{"compound": "4H-SiC", "space_group": "P63mc", "system": "Al on Si's site next to interstitial H, 4H polytype, charge -1, spin 1/2, on the quasi-cubic site of Si, about Cs symmetry", "method": "DFT-HSE06", "remark": "this charge is never the stable one", "combined contribution of all aluminum atoms to the net spin magnetisation [electrons]": 0.01, "combined contribution of all carbon atoms to the net spin magnetisation [electrons]": 0.34, "combined contribution of all hydrogen atoms to the net spin magnetisation [electrons]": 0.48, "combined contribution of all silicon atoms to the net spin magnetisation [electrons]": 0.17}
{"compound": "the gas-phase dissociative ionization e⁻ + InMe3(py) → InMe2(py) + CH3⁺ + 2 e⁻", "system": "py: pyridine", "method": "PBE0-D3(BJ)//ωB97X-D3(BJ)", "remark": "not checked against measurements", "reaction threshold energy from thermochemistry at 0 K [eV]": 12.70}